{"formula": "orthorhombic SnGeO4", "sg": "No. 65", "xc": "hybrid DFT (HSE06)", "calculated band gap [eV]": 2.97}
{"formula": "NaSrSnNbO6", "sg": "F-43m", "xc": "DFT (r2SCAN)", "rigidity modulus [GPa]": 102, "modulus of elasticity [GPa]": 257}